First-principles data

1. NbPbS3 (space group Pc, monoclinic), species: Li: r2SCAN meta-GGA negative of the reaction energy with solid lithium 2.50 eV per Li atom, relative mass increase Δm/m_0 for the first Li uptake step 0.9 %